[r2SCAN] Sn2CuAu (P-1): a = 4.267 Å, length of lattice vector b = 5.259 Å, lattice parameter c = 11.26 Å
[HSE06] Co5Ag3 (P1), Mg substituting for Ag (next to 6 Ag and 6 Co), 1 in 12 (remark: doubtful: it includes the strain energy of another functional's geometry): substitutional energy = -0.7 eV
[PBEsol] Ga3CuIr4(100) slab (I4/mmm), 8.5 Å thick film: vacuum work function = 5.2 eV
[r2SCAN] ZB indium phosphide, Na-on-In substitution (NaIn), site fraction 1/16: a = 5.923 Å, average nearest-neighbor distance at the 4-coordinate dopant site = 2.703 Å, relative change in volume per atom = 0.935 %
[r2SCAN] AlMoNb2C2 (P3m1), neutral Mo monovacancy (VMo) (3-fold site), 48 atoms per supercell, pure elements as reference: E_f = 1.2 eV
[HSE06] PdZrSi (Pnma), Ta-on-Zr substitution (TaZr), site fraction 1/8: calculated energy gap between occupied and unoccupied states = 0.000 eV
[PBEsol] TiAu2 (I4/mmm), As substituting for Ti, 1 in 9: electronic density of states near the Fermi level (within about 0.4 eV) = 0.672 states/eV per atom, spin polarisation near the Fermi level = 8.77 %, total magnetization of the cell = 1.194 Bohr magnetons, largest on-site spin moment = 0.226 Bohr magnetons
[HSE06] Ba2Zn (I4/mmm), (110) surface, 8.6 Å film: electronic density of states near the Fermi level (within about 0.2 eV) = 0.889 states/eV per atom
[HSE06] Co2ZrHf3 (Pmc2_1): calculated bandgap = 0.0 eV
[PBEsol] HfTi2C (Cmmm): cell volume per atom = 15 Å³/atom
[PBEsol] CoGa2 (Fddd), (010) surface, 8.7 Å film: electronic density of states near the Fermi level (within about 0.2 eV) = 0.767 states/eV per atom
[r2SCAN] MnBaP2S8 (P-3): average electron effective mass = 1.75 m₀
[r2SCAN] AlScN2 (P3m1): calculated smallest valence-to-conduction band gap at the same k-point = 3.450 eV
[r2SCAN] V4AlSe8 (F-43m), (001) surface, 5.0 Å film: spin polarisation near the Fermi level = 100 %, largest on-site spin moment = 1.798 Bohr magnetons
[rMGGAC] PtHfS2Se2 (P3m1), Te-on-Se substitution (TeSe) (next to 3 Pt), site fraction 1/8: calculated largest energy gap near the Fermi level = 0.780 eV, calculated energy gap between occupied and unoccupied states = 0.780 eV
[optB88-vdW] Al2Cu4Sr3(110) slab (C2/m), 12.0 Å thick film: vacuum work function = 2.2 eV